Compound & Symmetry & Case & Theory & Remark & Formation energy [eV] \\
\hline
Ag1 Ga1 Se2 & P-4m2 & Ar$_{i}$ (q = 0) center, 32-atom supercell, referenced to the pure elements & r2SCAN & - & 2.54 \\
Ir1 Rh6 Sc1 & Fm-3m & Vac$_{Sc}$ (q = 0) center, 32-atom supercell, referenced to the pure elements & PET-OMAD-S (machine-learned potential) & - & 4.42 \\
Pt12 Ta1 Y3 & P4/mmm & Vac$_{Pt}$ (q = 0) center (site 2 of 5), 32-atom supercell, referenced to the pure elements & r2SCAN & - & 1.97 \\
Al6 Co1 Ni2 Ru3 & I4/mmm & Al$_{Ru}$ (q = 0) center (site 2 of 2), 24-atom supercell, referenced to the pure elements & MACE-MPA-0 (machine-learned potential) & - & 1.73 \\
Ca2OsInO6 & P21/c & neutral O vacancy (next to 1 Ca, 1 In and 1 Os), 40-atom cell, from the pure elements & r2SCAN & not the ground state & 4.68 \\
C2 Pt1 Ti3 & P6$_{3}$/mmc & C$_{i}$ (q = 0) center, 48-atom supercell, referenced to the pure elements & r2SCAN+SOC & - & 0.56 \\
La6RhP2S3 & C2/m & neutral S vacancy (site 2 of 2), 36-atom cell, from the pure elements & HSE06 & doubtful: it includes the strain energy of another functional's geometry & 5.00 \\
Fe9 Hf2 Zr1 & R-3m & Vac$_{Hf}$ (q = 0) center, 36-atom supercell, referenced to the pure elements & PBEsol & - & 4.19 \\
O1 Sc3 & P6$_{3}$/mcm & Sc$_{i}$ (q = 0) center, supercell of 24 atoms, under oxygen-rich conditions & LDA & doubtful: it includes the strain energy of another functional's geometry & 4.22 \\
F6 Mo1 Na2 & P-31m & Mo$_{Na}$ (q = 0) center, 27-atom supercell, referenced to the pure elements & r2SCAN & - & 3.26 \\
Cs1 Na2 Rb1 Se2 & P4mm & Na$_{i}$ (q = 0) center, 24-atom supercell, referenced to the pure elements & AM05 & doubtful: it includes the strain energy of another functional's geometry & 1.86 \\
Mo1 Ta3 & P4/nmm & Vac$_{Mo}$ (q = 0) center, supercell of 32 atoms, under tantalum-rich conditions & r2SCAN & - & 2.68 \\
Ag1 La2 Pt3 Sn4 & P-4m2 & Vac$_{Sn}$ (q = 0) center (site 1 of 3), 30-atom supercell, referenced to the pure elements & PET-OMAD-S (machine-learned potential) & - & 1.98 \\
Ta2TiC2Si & I4mm & neutral Si vacancy, 30-atom cell, from the pure elements & PBEsol & - & 1.78 \\
S3 Sc2 Y1 & P-3m1 & Vac$_{Y}$ (q = 0) center, 24-atom supercell, referenced to the pure elements & LDA & doubtful: it includes the strain energy of another functional's geometry & 1.91 \\
Al1 B1 Mn1 & C2/m & H$_{i}$ (q = 0) center, 36-atom supercell, referenced to the pure elements & MACE-MPA-0 (machine-learned potential) & - & 0.32 \\